At the RPBE level, the (010) surface of HfTi5N5 (space group C2/m) shows a RPBE ΔE_ads(*H) of -0.50 eV.

According to r2SCAN, the La-Zr compound LaZr35 (space group P-6m2) has an incompressibility of 91 GPa.

At the r2SCAN level, barium beryllium oxide (BaBeO2) (space group R-3c) shows a theoretical density of 4.85 g/cm^3, an energy above the lowest-energy combination of other phases of 14 meV/atom and a crystal binding energy relative to isolated atoms of 5.78 eV atom⁻¹.

At the r2SCAN level, sodium barium thorium fluoride (Na3Ba2Th3F18) (space group Im-3m) shows a magnetic moment of 0.0 μ_B/atom.

At the HSEsol level, Cs24Sn7As2Te23 (space group P1) shows a calculated band-gap energy of 1.3 eV.

At the r2SCAN level, tantalum nitride (Ta8N9) (space group P6_3/mcm) shows a formation energy of -1.3 eV atom⁻¹.

According to HSE06, LiGaSi2O6 clinopyroxene (space group C2/c) has a formation energy of -2.6 eV atom⁻¹.

At the r2SCAN level, Ni9Cu3O (space group P-31m) shows a highest magnetic moment on any atom of 1.02 μB, a magnetization of 0.00 T, a magnitude of the spin polarization at the Fermi level of 0.00 % and an energy of the lowest non-ferromagnetic order relative to the ferromagnetic state of -15 meV per magnetic atom.